First-principles data

rutile GeO2 in P42/mnm, Co on Ge's site, charge -2, spin 3/2, about D2h symmetry, nucleus: Ge with 6 O at 1.81 to 1.93 Å, 3.43 Å from the atom with the most spin, mean of 4 alike | HSE06 hybrid DFT (remark: the isotropic part lacks core polarization) | ⁷³Ge hyperfine principal value A1 (ordered by increasing magnitude): -0.91 MHz | ⁷³Ge hyperfine principal value A2 (ordered by magnitude): -0.96 MHz | largest-magnitude principal value of the ⁷³Ge hyperfine tensor: -1.15 MHz
diamond-cubic Ge, In-vacancy complex (V_Ge–In_Ge), at the measured lattice, charge -2, spin 1/2, about C2h symmetry, nucleus: Ge with 4 Ge at 2.44 to 2.45 Å, 4.13 Å from the atom with the most spin, mean of 4 alike, the higher in isotropic coupling's size of 2 such | HSE06 hybrid DFT (remark: probably depends on the cell's size; sensitive to the k-mesh; the isotropic part lacks core polarization) | ⁷³Ge hyperfine principal value A1 (ordered by increasing magnitude): -2.12 MHz | ⁷³Ge hyperfine principal value A2 (ordered by magnitude): -2.16 MHz | largest-magnitude principal value of the ⁷³Ge hyperfine tensor: -4.97 MHz
zinc blende SiGe in F-43m, interstitial vanadium, an ordered alloy, charge +2, spin 3/2, about Td symmetry, nucleus: Ge with 4 Si at 2.39 to 2.40 Å, 4.91 Å from the atom with the most spin, mean of 4 alike | HSE06 hybrid DFT (remark: the isotropic part lacks core polarization) | ⁷³Ge hyperfine principal value A1 (ordered by increasing magnitude): -2.99 MHz | ⁷³Ge hyperfine principal value A2 (ordered by magnitude): -2.99 MHz | largest-magnitude principal value of the ⁷³Ge hyperfine tensor: -4.16 MHz